Crystal, Space group, Case, Functional, Defect formation energy [eV]
barium hexaselenodiphosphate(IV), "P2₁/c, no. 14", "neutral vacant barium site, μ_Ba at the Ba-rich limit", DFT-r2SCAN, 7.84
La₂InN, "Cmcm, no. 63", "neutral vacant indium site, μ_In at the In-rich limit", DFT-r2SCAN, 1.84
Rb3GeS3, C2/m, "neutral S vacancy, S-rich", DFT-r2SCAN, 2.45
BaCa₃Pb₂O₈, "Pm, no. 6", "neutral vacant lead site, μ_Pb at the Pb-rich limit", DFT-r2SCAN, 6.69
Ta₂MnFe₃, "P6₃/mmc, no. 194", "neutral vacant iron site, μ_Fe at the Fe-rich limit", DFT-r2SCAN, 2.33
AgMgGaSe₃, "C222₁, no. 20", "neutral vacant silver site, μ_Ag at the Ag-rich limit", r2SCAN+rVV10, 0.96
Ca4HfN4, P-1, "neutral N vacancy, N-rich", DFT-r2SCAN, 2.98
Lu₂Mn₃Sb₃O₁₄, "C2/m, no. 12", "neutral vacant oxygen site, μ_O at the O-rich limit", r2SCAN+U, 2.71
SrWN3, P1, "neutral N vacancy, N-rich", DFT-r2SCAN, -0.06
ScPd₆Bi, "P4/mmm, no. 123", "neutral vacant palladium site, μ_Pd at the Pd-rich limit", DFT-r2SCAN, 0.78
CaPt, "Cmcm, no. 63", "neutral vacant calcium site, μ_Ca at the Ca-rich limit", DFT-r2SCAN, 4.53
SrBe₂N₂, "I4/mcm, no. 140", "neutral vacant nitrogen site, μ_N at the N-rich limit", DFT-r2SCAN, 4.95
Sc₂V₃O₈, "C2/m, no. 12", "neutral vacant scandium site, μ_Sc at the Sc-rich limit", DFT-r2SCAN, 7.72
Ag₂CdSnTe₂Se₂, "Fmm2, no. 42", "neutral vacant tellurium site, μ_Te at the Te-rich limit", r2SCAN+rVV10, 1.38
Cu2Ga2Se3S, C2, "neutral Ga vacancy, Ga-rich", r2SCAN+rVV10, 2.49
Tm₂PbTe, "R3̄m, no. 166", "neutral vacant tellurium site, μ_Te at the Te-rich limit", r2SCAN+rVV10, 4.68
rock salt magnesium selenide, -, "neutral vacant selenium site, μ_Se at the Se-rich limit", DFT-HSE06, 4.26
Tb₃Se₂, "R3̄m, no. 166", "neutral vacant selenium site, μ_Se at the Se-rich limit", r2SCAN+rVV10, 4.67
Sr2ScSbO6, P21/c, "neutral Sc vacancy, Sc-rich", r2SCAN+rVV10, 14.46
GaAl₂Sb₃, "Cc, no. 9", "neutral vacant aluminum site, μ_Al at the Al-rich limit", r2SCAN+rVV10, 2.83
Cu₃InTe₄, "I4̄2m, no. 121", "neutral vacant copper site, μ_Cu at the Cu-rich limit", r2SCAN+rVV10, 0.87
MgZnSn₂O₆, "R3, no. 146", "neutral vacant zinc site, μ_Zn at the Zn-rich limit", DFT-r2SCAN, 6.86
FeIn(BO₃)₂, "R3̄, no. 148", "neutral vacant oxygen site, μ_O at the O-rich limit", r2SCAN+U, 4.92
AgCd₂GaTe₄, "I4̄, no. 82", "neutral vacant cadmium site, μ_Cd at the Cd-rich limit", r2SCAN+rVV10, 2.03
Ag₂CdGeTe₂S₂, "C2, no. 5", "neutral vacant silver site, μ_Ag at the Ag-rich limit", r2SCAN+rVV10, 0.41
Cu3Pt3S8, R-3m, "neutral Cu vacancy, Cu-rich", DFT-r2SCAN, 0.60
Mg3Al14O24, Cm, "neutral O vacancy, O-rich", DFT-HSE06, 6.56
YZr₃N₄, "R3̄m, no. 166", "neutral vacant nitrogen site, μ_N at the N-rich limit", DFT-r2SCAN, 3.64
TiV₂C₃, "C2/m, no. 12", "neutral vacant carbon site, μ_C at the C-rich limit", DFT-r2SCAN, -0.31
Sn₃WO₆, "C2/c, no. 15", "neutral vacant oxygen site, μ_O at the O-rich limit", DFT-HSE06, 4.00
La₆SbBr₈, "R3̄, no. 148", "neutral vacant bromine site, μ_Br at the Br-rich limit", r2SCAN+rVV10, 3.75
AlSiTe, "R3̄m, no. 166", "neutral vacant aluminum site, μ_Al at the Al-rich limit", DFT-r2SCAN, 2.18